When the (100) surface plane of Na₂BaSiSe₄ [I4̄2m] (film 11.1 angstroms in thickness) is calculated with PBEsol, the E_vac − E_VBM is 5.67 eV. We ran TASK on a (100)-oriented film of BeZn₂Te₃ (film thickness ~8 Å, {110}-oriented with respect to the parent cubic axes) and found that its E_vac − E_VBM is 5.47 eV. We ran LDA on the (110) surface plane of MgZrN₂ [I4₁/amd] (film 4.7 angstroms in thickness) and found that its E_vac − E_VBM is 3.99 eV. When the (100) surface plane of TlHF₂ [I4/mcm] (film 8.8 angstroms in thickness) is calculated with r2SCAN, the E_vac − E_VBM is 7.03 eV. When the (111) surface plane of thorium(IV) sulfide [Fm3̄m] (film 11.4 angstroms in thickness) is calculated with r2SCAN, the E_vac − E_VBM is 6.45 eV. When the (100) surface plane of RbAgH₂Br₄ [I222] (film 9.2 angstroms in thickness) is calculated with TPSS, the E_vac − E_VBM is 5.40 eV. When the (112̄0) surface plane of GaAl₃P₂As₂ [P3m1] (film 9.8 angstroms in thickness) is calculated with PBEsol, the E_vac − E_VBM is 5.46 eV. We ran rev-vdW-DF2 on a 2D sheet of h-boron nitride [P6₃/mmc] (3 monolayers) and found that its E_vac − E_VBM is 6.03 eV. We ran HSEsol on the (010) surface plane of ordered Mg₀.₅Hg₀.₅S [Pmc2₁] (film 14.0 angstroms in thickness) and found that its E_vac − E_VBM is 6.86 eV. When a sheet of GeI2 [P-3m1] (1 layer) is calculated with LDA, the E_vac − E_VBM is 5.85 eV. We ran BLYP on the (11-20) surface of AgTlO2 [R-3m] (8.6 Å film) and found that its E_vac − E_VBM is 5.11 eV. When the (010) surface of PbCdSn2Te4 [C2/m] (11.1 Å film) is calculated with r²SCAN+rVV10, the E_vac − E_VBM is 4.47 eV.